[PET-OMat-S (machine-learned potential)] BaSrMgLaTe₄ [#10]: volume = 35.3 Å3/atom
[DFT-r2SCAN] Sr3VN3 [Cmcm]: volume = 18.8 Å3/atom